Relaxed structures from a DFT study of Cu substituting for Ta at the (11-22) twin boundary in WC-type TaN

They can include metastable forms and reference structures, such as a clean host or a free molecule. Learned potentials proposed many of the starting structures, and made any amorphous part.

A periodic cell (CuN104Ta103), relaxed in r2SCAN with the first 24 atoms held:
208
Lattice="5.0862 8.2328 0 -5.0862 8.2328 0 0 0 28.5734" pbc="T T T"
Ta 1.896 4.995 0.975
N -2.253 6.936 1.042
N 2.833 6.936 1.042
Ta -3.19 9.112 0.975
Ta 1.896 9.111 0.975
N -2.253 11.053 1.042
N 2.833 11.053 1.042
Ta 1.896 13.228 0.975
Ta -0.49 1.99 1.966
Ta -0.49 6.106 1.966
Ta -0.49 10.223 1.966
Ta -0.49 14.339 1.966
Ta 0.49 4.048 26.608
Ta -4.596 8.164 26.608
Ta 0.49 8.165 26.608
Ta 0.49 12.281 26.608
N -2.832 4.878 27.531
N 2.254 4.878 27.531
N -2.832 8.995 27.531
N 2.254 8.995 27.531
Ta -1.896 7.053 27.599
Ta 3.19 7.053 27.599
Ta -1.896 11.17 27.599
Ta 3.19 11.17 27.599
N 0.366 3.984 2.121
N -4.72 8.1 2.121
N 0.366 8.1 2.121
N 0.366 12.217 2.122
N -2.197 5.038 3.003
N 2.89 5.038 3.003
Ta -3.052 7.104 3.027
Ta 2.034 7.104 3.027
N -2.196 9.155 3.003
N 2.89 9.154 3.002
Ta -3.052 11.221 3.027
Ta 2.034 11.221 3.027
N 0.336 1.997 4.049
N 0.337 6.114 4.047
N 0.336 10.23 4.05
Ta -0.491 4.062 4.051
Ta -0.491 8.179 4.051
Ta 4.595 8.177 4.052
Ta -0.491 12.294 4.053
N 0.336 14.346 4.051
Ta -3.033 5.101 5.088
Ta 2.055 5.099 5.087
N -2.191 7.155 5.085
N 2.898 7.153 5.084
Ta -3.032 9.218 5.086
Ta 2.054 9.218 5.085
N -2.189 11.271 5.086
N 2.896 11.272 5.086
Ta -0.491 2.034 6.111
N 0.359 4.088 6.11
Ta -0.491 6.151 6.109
N -4.728 8.205 6.111
N 0.36 8.207 6.107
Ta -0.49 10.267 6.115
N 0.358 12.322 6.121
Ta -0.489 14.379 6.117
N -2.18 5.141 7.141
N 2.911 5.131 7.146
Ta -3.031 7.198 7.142
Ta 2.06 7.192 7.135
N -2.183 9.258 7.137
N 2.905 9.255 7.136
Ta -3.027 11.311 7.143
Ta 2.056 11.314 7.144
N 0.361 2.071 8.166
Ta -0.484 4.129 8.166
N 0.365 6.178 8.159
Ta -0.474 8.245 8.164
Ta 4.602 8.241 8.171
N 0.362 10.299 8.185
Ta -0.482 12.343 8.193
N 0.364 14.415 8.177
Ta -3.013 5.19 9.202
Ta 2.07 5.176 9.198
N -2.17 7.245 9.213
N 2.917 7.237 9.2
Ta -3.027 9.301 9.2
Ta 2.059 9.286 9.183
N -2.166 11.344 9.204
N 2.91 11.364 9.187
N 0.415 8.252 10.126
Ta -0.48 2.102 10.225
N 0.352 4.158 10.211
Ta -0.446 6.24 10.223
N -4.739 8.278 10.239
N 0.359 12.395 10.242
Ta -0.466 14.453 10.239
Ta -0.469 10.257 10.307
Ta 2.032 7.302 11.243
N -2.274 9.398 11.241
Ta -3.025 11.405 11.24
Ta 2.077 11.435 11.246
N -2.156 5.279 11.265
N 2.941 5.252 11.28
Ta -3.019 7.332 11.279
N 2.889 9.374 11.279
N 0.49 6.149 12.062
N 0.388 2.18 12.165
N 0.441 10.491 12.188
N 0.405 14.551 12.159
Ta -0.44 4.171 12.299
Ta 4.599 8.306 12.327
Ta -0.429 12.402 12.333
N 2.81 7.492 13.22
N -2.208 11.562 13.237
N 2.874 11.558 13.237
Ta -3.12 5.326 13.31
Ta 1.956 5.279 13.295
N -2.336 7.461 13.295
Ta -3.15 9.422 13.256
Ta 1.871 9.518 13.304
Cu -0.365 6.784 13.598
Ta 3.133 7.377 15.246
Ta -1.929 3.236 15.271
N -2.892 5.415 15.348
N 2.259 5.409 15.336
Ta -2.039 7.412 15.313
N 2.214 9.54 15.325
N -2.847 9.556 15.312
Ta -1.92 11.497 15.271
Ta 0.457 2.135 16.245
Ta 0.455 6.268 16.205
Ta 0.456 10.395 16.261
Ta 0.447 14.488 16.258
N -0.396 4.263 16.395
N -0.411 8.393 16.401
N 4.69 8.378 16.404
N -0.394 12.494 16.417
Ta -2.059 5.258 17.317
Ta 3.022 5.261 17.317
N -2.934 7.329 17.327
N 2.159 7.318 17.279
Ta -2.059 9.387 17.328
Ta 3.023 9.372 17.312
N -2.917 11.446 17.29
N 2.173 11.441 17.297
N -0.357 2.132 18.332
Ta 0.471 4.187 18.331
N -0.364 6.251 18.333
Ta -4.621 8.3 18.343
Ta 0.468 8.297 18.33
N -0.354 10.365 18.344
Ta 0.473 12.418 18.345
N -0.362 14.482 18.343
N -2.909 5.203 19.378
N 2.172 5.204 19.375
Ta -2.069 7.257 19.378
Ta 3.016 7.257 19.374
N -2.912 9.321 19.38
N 2.176 9.318 19.372
Ta -2.068 11.377 19.378
Ta 3.02 11.373 19.373
Ta 0.483 2.091 20.4
N -0.365 4.149 20.399
Ta 0.482 6.205 20.397
N -0.364 8.265 20.4
N 4.72 8.266 20.403
Ta 0.484 10.32 20.401
N -0.365 12.382 20.404
Ta 0.482 14.439 20.403
Ta -2.055 5.156 21.431
Ta 3.029 5.157 21.431
N -2.905 7.214 21.434
N 2.181 7.214 21.431
Ta -2.056 9.273 21.432
Ta 3.03 9.273 21.43
N -2.905 11.332 21.432
N 2.182 11.33 21.431
N -0.358 2.047 22.46
Ta 0.49 4.108 22.46
N -0.358 6.163 22.46
Ta -4.596 8.224 22.461
Ta 0.491 8.223 22.46
N -0.358 10.279 22.461
Ta 0.491 12.34 22.461
N -0.358 14.396 22.462
N -2.896 5.108 23.488
N 2.19 5.109 23.487
Ta -2.054 7.171 23.487
Ta 3.032 7.171 23.487
N -2.896 9.225 23.488
N 2.19 9.225 23.487
Ta -2.054 11.288 23.487
Ta 3.033 11.287 23.486
Ta 0.492 2.013 24.522
N -0.336 4.064 24.523
Ta 0.491 6.129 24.521
N -0.336 8.18 24.524
N 4.75 8.18 24.524
Ta 0.492 10.245 24.521
N -0.336 12.296 24.524
Ta 0.492 14.362 24.522
Ta -2.033 5.052 25.546
Ta 3.053 5.052 25.546
Ta -2.033 9.168 25.546
Ta 3.053 9.168 25.546
N -2.89 7.101 25.57
N 2.196 7.101 25.57
N -2.89 11.218 25.57
N 2.196 11.218 25.57
N -0.365 1.929 26.452
N -0.365 6.046 26.452
N -0.365 10.162 26.452
N -0.365 14.278 26.452

A periodic cell (CuN104Ta103), relaxed in r2SCAN with the first 24 atoms held:
208
Lattice="5.0862 8.2328 0 -5.0862 8.2328 0 0 0 28.5734" pbc="T T T"
Ta 1.896 4.995 0.975
N -2.253 6.936 1.042
N 2.833 6.936 1.042
Ta -3.19 9.112 0.975
Ta 1.896 9.111 0.975
N -2.253 11.053 1.042
N 2.833 11.053 1.042
Ta 1.896 13.228 0.975
Ta -0.49 1.99 1.966
Ta -0.49 6.106 1.966
Ta -0.49 10.223 1.966
Ta -0.49 14.339 1.966
Ta 0.49 4.048 26.608
Ta -4.596 8.164 26.608
Ta 0.49 8.165 26.608
Ta 0.49 12.281 26.608
N -2.832 4.878 27.531
N 2.254 4.878 27.531
N -2.832 8.995 27.531
N 2.254 8.995 27.531
Ta -1.896 7.053 27.599
Ta 3.19 7.053 27.599
Ta -1.896 11.17 27.599
Ta 3.19 11.17 27.599
N 0.363 3.984 2.12
N -4.723 8.101 2.12
N 0.364 8.1 2.12
N 0.363 12.217 2.12
N -2.201 5.038 3
N 2.885 5.037 3.001
Ta -3.056 7.105 3.026
Ta 2.03 7.104 3.026
N -2.201 9.154 3
N 2.885 9.154 3
Ta -3.056 11.221 3.026
Ta 2.03 11.221 3.026
N 0.329 1.997 4.046
Ta -0.498 4.061 4.049
N 0.33 6.113 4.047
Ta -0.498 8.178 4.049
Ta 4.588 8.178 4.049
N 0.329 10.23 4.046
Ta -0.498 12.295 4.05
N 0.329 14.346 4.047
Ta -3.042 5.101 5.083
Ta 2.045 5.099 5.086
N -2.199 7.154 5.082
N 2.886 7.153 5.083
Ta -3.041 9.218 5.084
Ta 2.044 9.216 5.083
N -2.2 11.271 5.084
N 2.886 11.27 5.082
Ta -0.502 2.033 6.109
N 0.347 4.088 6.108
Ta -0.502 6.148 6.109
N -4.741 8.206 6.108
N 0.347 8.204 6.106
Ta -0.503 10.267 6.109
N 0.345 12.323 6.108
Ta -0.503 14.383 6.111
N -2.195 5.136 7.135
N 2.889 5.136 7.145
Ta -3.045 7.196 7.136
Ta 2.042 7.192 7.14
N -2.195 9.255 7.135
N 2.89 9.252 7.134
Ta -3.045 11.31 7.144
Ta 2.04 11.312 7.136
N 0.349 2.07 8.162
Ta -0.497 4.12 8.168
N 0.354 6.177 8.166
Ta -0.499 8.238 8.16
Ta 4.587 8.244 8.166
N 0.346 10.303 8.161
Ta -0.503 12.358 8.169
N 0.348 14.42 8.165
Ta -3.04 5.177 9.187
Ta 2.048 5.158 9.213
N -2.195 7.228 9.185
N 2.89 7.235 9.188
Ta -3.029 9.293 9.202
Ta 2.045 9.293 9.187
N -2.203 11.351 9.213
N 2.887 11.354 9.188
Ta -0.498 2.098 10.226
N 0.348 4.146 10.238
Ta -0.495 6.209 10.218
N -4.736 8.288 10.242
N 0.335 8.28 10.217
Ta -0.502 10.328 10.217
N 0.336 12.408 10.217
Ta -0.491 14.461 10.224
N -2.197 5.236 11.249
Ta 2.028 7.301 11.232
N -2.138 9.323 11.177
Ta 2.034 11.417 11.249
N 2.885 5.245 11.271
Ta -3.016 7.3 11.256
N 2.874 9.361 11.282
Ta -3.071 11.338 11.343
N 0.365 6.311 12.133
N 0.349 10.422 12.149
N 0.385 14.551 12.148
N 0.285 2.204 12.153
Ta -0.479 4.143 12.312
Ta -0.541 8.272 12.3
Ta 4.567 8.295 12.333
Ta -0.472 12.408 12.291
N -2.153 7.277 13.194
N 2.789 7.471 13.204
N 2.825 11.599 13.245
Ta -3.167 5.328 13.304
Ta 1.883 5.362 13.309
Ta 1.857 9.419 13.301
N -2.14 11.797 13.3
Cu -4.463 8.473 14.558
Ta -1.969 7.414 15.201
Ta 3.222 7.415 15.235
Ta -1.927 3.254 15.262
N -2.828 5.404 15.326
N 2.24 5.464 15.318
N 2.239 9.54 15.328
Ta -1.97 11.405 15.251
N -2.88 9.544 15.367
Ta 0.48 6.251 16.248
Ta 0.47 10.373 16.247
Ta 0.499 2.186 16.314
Ta 0.5 14.488 16.253
N -0.372 4.271 16.424
N -0.388 8.368 16.4
N -0.385 12.475 16.391
N 4.718 8.39 16.453
Ta -2.04 5.266 17.313
Ta 3.049 5.261 17.295
N -2.902 7.328 17.314
N 2.192 7.328 17.277
Ta -2.041 9.363 17.339
Ta 3.04 9.384 17.32
N -2.9 11.45 17.321
N 2.192 11.445 17.299
N -0.342 6.255 18.34
Ta 0.489 8.297 18.335
N -0.339 10.36 18.343
Ta 0.489 12.411 18.331
N -0.338 14.473 18.336
N -0.34 2.141 18.362
Ta 0.493 4.199 18.357
Ta -4.591 8.302 18.359
N -2.894 5.202 19.376
N 2.199 5.207 19.375
Ta -2.051 7.254 19.382
Ta 3.037 7.256 19.372
N -2.89 9.323 19.391
N 2.194 9.32 19.377
Ta -2.049 11.376 19.381
Ta 3.035 11.377 19.38
Ta 0.499 2.093 20.411
N -0.35 4.153 20.41
Ta 0.5 6.209 20.405
N -0.348 8.266 20.405
N 4.735 8.264 20.409
Ta 0.499 10.32 20.401
N -0.348 12.381 20.403
Ta 0.498 14.434 20.403
Ta -2.043 5.157 21.434
Ta 3.045 5.158 21.432
N -2.892 7.213 21.437
N 2.196 7.215 21.433
Ta -2.042 9.273 21.436
Ta 3.044 9.273 21.433
N -2.89 11.332 21.437
N 2.195 11.331 21.435
N -0.347 2.047 22.466
Ta 0.502 4.109 22.465
N -0.347 6.164 22.465
Ta -4.585 8.223 22.464
Ta 0.502 8.224 22.463
N -0.346 10.28 22.464
Ta 0.502 12.339 22.462
N -0.347 14.396 22.463
N -2.887 5.109 23.49
N 2.2 5.109 23.49
Ta -2.045 7.171 23.49
Ta 3.041 7.171 23.488
N -2.887 9.225 23.491
N 2.2 9.225 23.49
Ta -2.045 11.288 23.489
Ta 3.041 11.288 23.489
Ta 0.498 2.013 24.524
N -0.329 4.064 24.527
Ta 0.498 6.13 24.524
N -0.329 8.181 24.526
N 4.757 8.18 24.526
Ta 0.498 10.245 24.523
N -0.329 12.297 24.526
Ta 0.498 14.361 24.523
Ta -2.03 5.052 25.548
Ta 3.057 5.052 25.548
Ta -2.03 9.168 25.548
Ta 3.057 9.168 25.548
N -2.886 7.101 25.572
N 2.201 7.101 25.572
N -2.886 11.218 25.572
N 2.201 11.218 25.572
N -0.363 1.929 26.454
N -0.363 6.046 26.454
N -0.363 10.163 26.453
N -0.363 14.279 26.453

A periodic cell (CuN104Ta103), relaxed in r2SCAN with the first 24 atoms held:
208
Lattice="5.0862 8.2328 0 -5.0862 8.2328 0 0 0 28.5734" pbc="T T T"
Ta 1.896 4.995 0.975
N -2.253 6.936 1.042
N 2.833 6.936 1.042
Ta -3.19 9.112 0.975
Ta 1.896 9.111 0.975
N -2.253 11.053 1.042
N 2.833 11.053 1.042
Ta 1.896 13.228 0.975
Ta -0.49 1.99 1.966
Ta -0.49 6.106 1.966
Ta -0.49 10.223 1.966
Ta -0.49 14.339 1.966
Ta 0.49 4.048 26.608
Ta -4.596 8.164 26.608
Ta 0.49 8.165 26.608
Ta 0.49 12.281 26.608
N -2.832 4.878 27.531
N 2.254 4.878 27.531
N -2.832 8.995 27.531
N 2.254 8.995 27.531
Ta -1.896 7.053 27.599
Ta 3.19 7.053 27.599
Ta -1.896 11.17 27.599
Ta 3.19 11.17 27.599
N 0.363 3.985 2.123
N -4.723 8.102 2.123
N 0.364 8.101 2.123
N 0.363 12.217 2.123
N -2.201 5.039 3.004
N 2.885 5.039 3.006
Ta -3.056 7.106 3.028
Ta 2.031 7.104 3.03
N -2.2 9.156 3.003
N 2.885 9.155 3.005
Ta -3.056 11.223 3.029
Ta 2.03 11.221 3.029
N 0.329 2 4.052
Ta -0.498 4.064 4.054
N 0.33 6.115 4.052
Ta -0.497 8.179 4.054
Ta 4.588 8.18 4.054
N 0.33 10.231 4.051
Ta -0.498 12.297 4.054
N 0.329 14.35 4.052
Ta -3.042 5.105 5.088
Ta 2.044 5.103 5.094
N -2.199 7.157 5.089
N 2.886 7.156 5.096
Ta -3.042 9.221 5.089
Ta 2.045 9.217 5.092
N -2.2 11.275 5.088
N 2.887 11.273 5.087
Ta -0.502 2.039 6.115
N 0.345 4.097 6.114
Ta -0.501 6.152 6.117
N -4.74 8.212 6.117
N 0.349 8.205 6.118
Ta -0.501 10.267 6.111
N 0.345 12.329 6.112
Ta -0.502 14.389 6.119
N -2.198 5.146 7.142
Ta -3.045 7.205 7.145
N -2.199 9.254 7.146
N 2.891 9.255 7.147
Ta -3.039 11.317 7.147
Ta 2.041 11.317 7.141
N 2.885 5.14 7.165
Ta 2.041 7.189 7.16
N 0.355 2.078 8.186
Ta -0.508 4.137 8.18
N 0.356 6.182 8.188
Ta -0.502 8.246 8.175
Ta 4.591 8.256 8.181
N 0.35 10.306 8.17
Ta -0.504 12.363 8.168
N 0.347 14.434 8.172
N -2.153 11.343 9.122
Ta -3.045 5.19 9.194
N -2.2 7.25 9.193
N 2.887 7.237 9.207
Ta -3.016 9.32 9.218
Ta 2.045 9.3 9.198
N 2.88 11.361 9.192
Ta 2.045 5.133 9.265
Ta -0.49 2.125 10.243
N 0.241 4.208 10.208
Ta -0.499 6.22 10.237
N -4.748 8.311 10.238
N 0.342 8.295 10.225
Ta -0.505 10.34 10.219
N 0.325 12.408 10.229
Ta -0.495 14.469 10.24
Cu -3.07 11.394 11.224
Ta 2.028 11.425 11.243
N -2.203 5.255 11.298
N 2.952 5.356 11.317
Ta -3.039 7.31 11.257
Ta 2.043 7.317 11.267
N -2.119 9.274 11.273
N 2.889 9.378 11.273
N 0.344 10.436 12.138
N 0.279 2.16 12.21
N 0.378 6.295 12.169
N 0.378 14.559 12.16
Ta -0.471 4.13 12.289
Ta -0.482 8.295 12.309
Ta 4.608 8.327 12.321
Ta -0.496 12.416 12.301
N -2.257 7.517 13.244
N 2.839 7.519 13.25
Ta -3.149 9.534 13.208
N 2.844 11.618 13.23
Ta -3.236 5.306 13.293
Ta 1.949 5.283 13.276
Ta 1.893 9.448 13.308
N -2.194 11.666 13.278
Ta -1.933 7.379 15.25
Ta -1.921 3.257 15.26
N -2.852 5.431 15.315
N 2.232 5.448 15.299
Ta 3.175 7.386 15.258
N 2.256 9.537 15.328
N -2.848 9.567 15.277
Ta -1.891 11.476 15.28
Ta 0.476 2.14 16.242
Ta 0.47 6.264 16.241
Ta 0.487 10.364 16.248
Ta 0.482 14.499 16.254
N -0.376 4.26 16.4
N -0.376 8.371 16.402
N 4.716 8.382 16.401
N -0.37 12.491 16.399
Ta -2.042 5.258 17.305
Ta 3.045 5.262 17.301
N -2.898 7.326 17.285
N 2.188 7.325 17.284
Ta -2.041 9.371 17.302
Ta 3.049 9.372 17.313
N -2.899 11.442 17.279
N 2.191 11.44 17.289
N -0.336 2.13 18.331
Ta 0.49 4.181 18.33
N -0.338 6.244 18.329
Ta -4.594 8.298 18.334
Ta 0.489 8.295 18.333
N -0.34 10.359 18.333
Ta 0.492 12.412 18.332
N -0.337 14.476 18.332
N -2.892 5.201 19.368
N 2.195 5.2 19.366
Ta -2.051 7.254 19.369
Ta 3.036 7.254 19.369
N -2.891 9.318 19.367
N 2.194 9.317 19.37
Ta -2.05 11.371 19.366
Ta 3.036 11.371 19.37
Ta 0.499 2.087 20.395
N -0.349 4.147 20.395
Ta 0.499 6.202 20.395
N -0.35 8.262 20.396
N 4.737 8.263 20.396
Ta 0.498 10.319 20.396
N -0.35 12.378 20.395
Ta 0.499 14.435 20.395
Ta -2.042 5.154 21.426
Ta 3.044 5.154 21.425
N -2.891 7.212 21.426
N 2.195 7.212 21.426
Ta -2.042 9.27 21.426
Ta 3.044 9.27 21.426
N -2.891 11.328 21.425
N 2.195 11.329 21.426
N -0.347 2.045 22.456
Ta 0.502 4.105 22.456
N -0.347 6.161 22.456
Ta -4.584 8.222 22.457
Ta 0.502 8.221 22.457
N -0.347 10.277 22.456
Ta 0.502 12.338 22.457
N -0.347 14.394 22.456
N -2.887 5.107 23.484
N 2.199 5.107 23.483
Ta -2.045 7.169 23.484
Ta 3.041 7.169 23.483
N -2.887 9.224 23.483
N 2.199 9.223 23.484
Ta -2.045 11.286 23.483
Ta 3.041 11.286 23.484
Ta 0.498 2.011 24.52
N -0.33 4.063 24.521
Ta 0.498 6.128 24.52
N -0.33 8.179 24.521
N 4.756 8.179 24.521
Ta 0.498 10.244 24.52
N -0.33 12.295 24.521
Ta 0.498 14.36 24.52
Ta -2.03 5.051 25.545
Ta 3.056 5.051 25.545
Ta -2.03 9.167 25.545
Ta 3.056 9.167 25.545
N -2.886 7.1 25.568
N 2.2 7.101 25.568
N -2.886 11.217 25.568
N 2.2 11.217 25.568
N -0.363 1.929 26.451
N -0.363 6.045 26.451
N -0.363 10.162 26.451
N -0.363 14.278 26.451

A periodic cell (CuN104Ta103), relaxed in r2SCAN with the first 24 atoms held:
208
Lattice="5.0862 8.2328 0 -5.0862 8.2328 0 0 0 28.5734" pbc="T T T"
Ta 1.896 4.995 0.975
N -2.253 6.936 1.042
N 2.833 6.936 1.042
Ta -3.19 9.112 0.975
Ta 1.896 9.111 0.975
N -2.253 11.053 1.042
N 2.833 11.053 1.042
Ta 1.896 13.228 0.975
Ta -0.49 1.99 1.966
Ta -0.49 6.106 1.966
Ta -0.49 10.223 1.966
Ta -0.49 14.339 1.966
Ta 0.49 4.048 26.608
Ta -4.596 8.164 26.608
Ta 0.49 8.165 26.608
Ta 0.49 12.281 26.608
N -2.832 4.878 27.531
N 2.254 4.878 27.531
N -2.832 8.995 27.531
N 2.254 8.995 27.531
Ta -1.896 7.053 27.599
Ta 3.19 7.053 27.599
Ta -1.896 11.17 27.599
Ta 3.19 11.17 27.599
N 0.365 3.985 2.121
N -4.722 8.101 2.121
N 0.365 8.101 2.121
N 0.365 12.217 2.121
N -2.199 5.039 3.002
N 2.887 5.039 3.003
Ta -3.054 7.106 3.027
Ta 2.032 7.105 3.027
N -2.198 9.156 3.002
N 2.888 9.155 3.002
Ta -3.054 11.222 3.027
Ta 2.032 11.222 3.026
N 0.333 1.999 4.049
N 0.334 6.114 4.048
N 0.333 10.232 4.048
N 0.333 14.348 4.048
Ta -0.494 4.063 4.051
Ta -0.494 8.18 4.05
Ta 4.592 8.18 4.051
Ta -0.494 12.297 4.051
Ta -3.037 5.103 5.085
Ta 2.05 5.102 5.087
N -2.194 7.157 5.084
N 2.892 7.156 5.085
Ta -3.036 9.22 5.086
Ta 2.05 9.219 5.085
N -2.195 11.274 5.086
N 2.892 11.273 5.084
Ta -0.496 2.036 6.112
N 0.353 4.091 6.111
Ta -0.496 6.151 6.111
N -4.734 8.21 6.111
N 0.354 8.207 6.108
Ta -0.497 10.27 6.111
N 0.352 12.326 6.11
Ta -0.496 14.387 6.112
N -2.187 5.14 7.138
N 2.897 5.141 7.146
Ta -3.037 7.201 7.139
Ta 2.051 7.197 7.141
N -2.187 9.259 7.138
N 2.899 9.257 7.138
Ta -3.037 11.315 7.145
Ta 2.049 11.316 7.139
N 0.357 2.074 8.17
Ta -0.488 4.124 8.173
N 0.361 6.183 8.168
Ta -0.49 8.243 8.161
Ta 4.597 8.248 8.172
N 0.357 10.308 8.163
Ta -0.492 12.364 8.171
N 0.357 14.424 8.169
Ta -3.029 5.182 9.191
Ta 2.058 5.169 9.21
N -2.187 7.236 9.188
N 2.901 7.24 9.192
Ta -3.015 9.298 9.204
Ta 2.059 9.296 9.192
N -2.189 11.359 9.212
N 2.903 11.356 9.195
Ta -0.481 2.097 10.238
N 0.358 4.153 10.243
Ta -0.486 6.218 10.219
N 0.348 8.286 10.221
Ta -0.485 10.334 10.216
N 0.352 12.414 10.221
Ta -0.481 14.467 10.231
N -4.728 8.288 10.25
Ta 2.037 7.302 11.242
N -2.126 9.343 11.176
N -2.185 5.243 11.251
N 2.897 5.25 11.274
Ta -3.018 7.309 11.262
N 2.901 9.347 11.289
Ta -3.03 11.373 11.315
Ta 2.052 11.416 11.253
N 0.367 6.32 12.14
N 0.367 10.423 12.15
N 0.319 2.206 12.153
N 0.391 14.558 12.169
Ta -0.472 4.183 12.316
Ta -0.538 8.282 12.301
Ta 4.565 8.267 12.343
Ta -0.448 12.409 12.293
N -2.178 7.297 13.203
N 2.8 7.464 13.229
N 2.849 11.59 13.244
Ta -3.137 5.317 13.306
Ta 1.883 5.358 13.314
Ta 1.878 9.421 13.311
N -2.124 11.806 13.297
Cu -4.004 9.947 13.796
Ta -1.967 7.415 15.196
Ta -1.905 3.242 15.268
N -2.844 5.438 15.322
N 2.224 5.444 15.329
Ta 3.167 7.39 15.264
N 2.238 9.538 15.334
N -2.844 9.55 15.324
Ta -1.949 11.44 15.264
Ta 0.464 6.264 16.246
Ta 0.467 10.366 16.246
Ta 0.482 2.126 16.299
Ta 0.465 14.495 16.252
N -0.383 4.262 16.414
N -0.392 8.374 16.403
N 4.7 8.37 16.437
N -0.393 12.486 16.394
Ta -2.054 5.266 17.305
Ta 3.033 5.254 17.308
N -2.916 7.327 17.294
N 2.177 7.32 17.294
Ta -2.051 9.364 17.327
Ta 3.034 9.371 17.322
N -2.914 11.438 17.307
N 2.182 11.442 17.289
Ta 0.479 4.184 18.345
N -0.351 6.246 18.334
Ta 0.477 8.294 18.338
N -0.352 10.356 18.341
Ta 0.48 12.41 18.331
N -0.351 14.469 18.338
N -0.354 2.131 18.36
Ta -4.605 8.291 18.353
N -2.903 5.197 19.372
N 2.185 5.199 19.376
Ta -2.061 7.251 19.376
Ta 3.024 7.25 19.377
N -2.899 9.316 19.383
N 2.183 9.316 19.378
Ta -2.059 11.369 19.377
Ta 3.024 11.372 19.377
Ta 0.49 2.085 20.407
N -0.359 4.146 20.404
Ta 0.49 6.202 20.402
N -0.358 8.261 20.404
N 4.727 8.26 20.408
Ta 0.49 10.318 20.401
N -0.358 12.377 20.401
Ta 0.49 14.43 20.402
Ta -2.05 5.153 21.432
Ta 3.036 5.152 21.432
N -2.899 7.21 21.434
N 2.187 7.21 21.433
Ta -2.049 9.268 21.433
Ta 3.036 9.269 21.433
N -2.898 11.327 21.434
N 2.187 11.327 21.433
N -0.354 2.044 22.464
Ta 0.495 4.105 22.462
N -0.353 6.16 22.462
Ta -4.591 8.22 22.462
Ta 0.496 8.22 22.462
N -0.353 10.277 22.462
Ta 0.495 12.336 22.461
N -0.353 14.392 22.462
N -2.892 5.106 23.488
N 2.194 5.106 23.488
Ta -2.05 7.168 23.488
Ta 3.036 7.168 23.488
N -2.892 9.222 23.489
N 2.194 9.223 23.489
Ta -2.05 11.285 23.488
Ta 3.036 11.285 23.488
Ta 0.494 2.01 24.523
N -0.333 4.062 24.525
Ta 0.494 6.127 24.523
N -0.333 8.178 24.525
N 4.753 8.178 24.525
Ta 0.494 10.243 24.523
N -0.333 12.295 24.525
Ta 0.494 14.359 24.523
Ta -2.032 5.051 25.547
Ta 3.054 5.051 25.547
Ta -2.032 9.167 25.547
Ta 3.054 9.167 25.547
N -2.888 7.1 25.571
N 2.198 7.1 25.571
N -2.888 11.217 25.571
N 2.198 11.217 25.571
N -0.364 1.929 26.453
N -0.364 6.045 26.453
N -0.364 10.162 26.453
N -0.364 14.278 26.453
